First-principles data

formula; case; theory; remark; result
AlN(0001) with every outermost Al singly capped (NH2:NH3 = 3:1), following NH2 → F ligand exchange at 9.0 nm⁻²; removal of one surface atom as AlF3(g), 1.00 nm² cell; RPBE//r2SCAN+rVV10; "not checked against measurements; an upper bound; the polar slab has an unscreened field"; removal energy (at the easiest site found, with any ligands taken from the surface) 6.15 eV
gaseous SiBr3; name: tribromosilyl radical; ωB97X-D3(BJ); -; "Hirshfeld charge on the Si atom 0.22 e; Hirshfeld charge on each Br atom -0.07 e; Hirshfeld spin population on the Si atom 0.62; Hirshfeld spin population on each Br atom 0.13"